Formula  Symmetry  System  Theory  Remark  Result
GeSc$_{2}$SeTe$_{3}$  Imm2, orthorhombic  (010)-oriented surface, 14.5 Å slab  GGA-PBEsol  -  electron affinity 4.30 eV
In5PAs4  R3m  (11-20) surface, 6.4 Å film  r²SCAN  -  ionization potential 5.19 eV
Y$_{3}$InP$_{3}$N  P4/mmm, tetragonal  -  SevenNet-0 (machine-learned potential)  doubtful: the cell and its end members may not have kept one structure  energy of mixing from Y3InN4 and Y3InP4 in the Pm-3m structure 214.3 meV/atom
ordered Hf$_{0.5}$Ti$_{0.5}$SSe  Pm, monoclinic  free-standing 2D crystal, 1L  PBE+D3(BJ)  -  ionization potential 5.46 eV
PdAg2  -  (001) film, about 9 Å thick ({110} on the underlying cubic axes)  RPBE  -  work function 3.82 eV
AgCu2Al3  P2/m  -  EAM (force field)  doubtful: it relaxed to a cell whose proportions differ from the given one's by over 8%; without LO-TO splitting  highest zone-center phonon 294 cm-1
CoFe  P2$_{1}$/m, monoclinic  (010)-oriented surface, 8.0 Å slab  GGA-PBE  -  density of states within about 0.2 eV of the Fermi level 0.944 states/eV per atom; spin polarisation near the Fermi level -68.25 %; largest spin moment on one atom 2.811 μB
double perovskite Ba$_{2}$CaIrO$_{6}$  -  potassium-for-barium substitution ($\mathrm{K_{Ba}}$), 1 out of 6  vdW-DF2  doubtful  density of states within about 0.4 eV of the Fermi level 0.630 states/eV per atom
Mg$_{2}$Zn$_{4}$S$_{3}$Te$_{3}$  Cm, monoclinic  (010)-oriented surface, 12.4 Å slab  PET-OMat-S+D3(BJ) (machine-learned potential)  -  surface energy 0.31 J/m2
BeZnSe$_{2}$  I$\bar{4}$2d, tetragonal  (110)-oriented surface, 7.8 Å slab  GGA-PBE  -  ionization potential 5.90 eV
InGaC$_{3}$N$_{6}$  R3c, rhombohedral  -  GGA-PBEsol  -  highest zone-centre vibration of the computed cell 2227 cm⁻¹; energy of mixing from Ga2C3N6 and In2C3N6 in the R-3c structure 6.496 meV/atom
KO4Br  I41/a  Na substituting for K, 1 in 4  GGA-PBEsol  -  lattice constant a 5.440 Å; lattice constant c 12.90 Å; mean distance from the doped site to its 8 nearest neighbours 2.745 Å; change in volume per atom -3.502 %
BaHgO$_{2}$  R$\bar{3}$m, rhombohedral  (11$\bar{2}$0)-oriented surface, 4.2 Å slab  GGA-PBE  -  surface energy 0.29 J/m2
LaCu$_{2}$Si$_{2}$  I4/mmm, tetragonal  (100)-oriented surface, 8.2 Å slab  PET-MAD-S 1.6 (machine-learned potential)  -  surface energy 1.44 J/m2
ordered In$_{0.5}$Ga$_{0.5}$Sb  Pmn2$_{1}$, orthorhombic  (100)-oriented surface, 8.9 Å slab  PET-OMat-S (machine-learned potential)  -  surface energy 0.33 J/m2
InGaAl4P6  #156  -  LDA  -  formation energy -0.49 eV/atom
Ti$_{2}$Al$_{2}$CN  Imm2, orthorhombic  (010)-oriented surface, 4.2 Å slab  GGA-PBEsol  -  mean distance to the nearest neighbour 2.047 Å; distance between the film's outermost nuclei 2.387 Å; shortest distance between two atoms 2.012 Å
tetragonal HfO$_{2}$  -  neutral oxygen vacancy defect ($\mathrm{Vac_{O}}$), 24 atoms per supercell  r²SCAN  -  mean outward shift of the defect site's first shell of neighbours -0.041 Å; largest shift of a host atom 0.075 Å
Cd$_{3}$SeTe$_{2}$  Imm2, orthorhombic  (010)-oriented surface, 13.5 Å slab  r²SCAN  -  computed smallest direct gap 1.510 eV
aurostibite (AuSb$_{2}$)  -  arsenic-for-antimony substitution ($\mathrm{As_{Sb}}$), 1 out of 16  GGA-PBE  -  lattice constant a 6.749 Å; mean distance from the doped site to its 4 nearest neighbours 2.718 Å; change in volume per atom -1.216 %
M'-YTaO4  P2/c  Zr substituting for Y, 1 in 4  AM05  doubtful: it includes the strain energy of another functional's geometry  substitution energy 2.37 eV
WMoSi4  Cmmm  (010) surface, 15.7 Å film  AM05  doubtful: it includes the strain energy of another functional's geometry  surface energy 2.82 J/m2
CaF2-type CoSi$_{2}$  -  (111)-oriented surface, 15.3 Å slab  LDA  -  mean distance to the nearest neighbour 2.277 Å; distance between the film's outermost nuclei 13.54 Å; shortest distance between two atoms 2.258 Å
lucabindiite (KAs$_{4}$O$_{6}$Cl)  -  germanium-for-arsenic substitution ($\mathrm{Ge_{As}}$), 1 out of 12  HSE06@PBE  -  computed widest gap near the Fermi level 2.089 eV; computed gap between filled and empty levels 1.635 eV; net spin moment of the cell 1 μB; largest spin moment on one atom 0.200 μB
Pb$_{3}$Ge$_{8}$Si$_{3}$  Cm, monoclinic  -  PET-OMat-S (machine-learned potential)  -  formation energy 0.18 eV/atom
ordered SrHf$_{0.5}$Ti$_{0.5}$O$_{3}$  I4/m, tetragonal  (100)-oriented surface, 5.6 Å slab  SevenNet-0 (machine-learned potential)  -  surface energy 0.83 J/m2
CoTe2  P-3m1  sheet, 2 layers  r²SCAN  -  density of states within about 0.2 eV of the Fermi level 0.494 states/eV per atom
TlBiCl$_{4}$  Cmmm, orthorhombic  (010)-oriented surface, 15.2 Å slab  LDA  -  computed smallest direct gap 1.646 eV
In2AlPSb2  Cm  (010) surface, 8.8 Å film  PET-OMAD-S (machine-learned potential)  -  surface energy 0.53 J/m2
Al  -  (110) film, about 7 Å thick  r²SCAN  -  computed band gap 0.00 eV
FePI  Pmn2$_{1}$, orthorhombic  neutral antisite iron on the phosphorus sublattice ($\mathrm{Fe_{P}}$), vs. pure elements, 24 atoms/cell  LDA  doubtful: it includes the strain energy of another functional's geometry  formation energy 2.82 eV
rock-salt LaP  Fm$\bar{3}$m, cubic  (001)-oriented surface, 9.1 Å slab  GGA-PBEsol  doubtful  density of states within about 0.2 eV of the Fermi level 0.053 states/eV per atom